Task: estimate the r2SCAN+rVV10 result for InSbSe [Pm].
Answer: net magnetic moment μ 0.0 μB/atom